First-principles data

According to HSE06, Ni on W's site beside an adatom of H in free-standing monolayer 2H-WSe2 (remark: such sites, shapes and spins missed their lab check) has a nearest-neighbor distance of the Ni atom (to Se) in the +1 charge state of 2.32 Å, an atomic charge of Ni by Bader partitioning, total charge +1 of 0.32 e, a nearest-neighbor distance of the H atom (to Se) in the +1 charge state of 1.48 Å, a height of the H atom above the outermost atomic plane (q = +1) of 1.22 Å, an atomic charge of H by Bader partitioning, total charge +1 of -0.08 e and a M_tot (spin only, q = 0) of 1 μ_B.